{"formula": "cubic SnZrBa2O6", "sg": "Fm-3m, #225", "case": "neutral Zr vacancy, 40-atom supercell", "xc": "DFT-r2SCAN", "remark": "doubtful: the moment doesn't fit the electron count, so bands are partly filled on this k-mesh", "cell spin magnetic moment [μB]": 3.649, "maximum spin magnetic moment on a single atom [μB]": 0.347}
{"formula": "monoclinic YTaO4 (yttrium tantalate)", "sg": "P2_1, #4", "case": "neutral Y vacancy, 24-atom supercell", "xc": "DFT-PBE", "remark": "doubtful", "cell spin magnetic moment [μB]": 1, "maximum spin magnetic moment on a single atom [μB]": 0.328}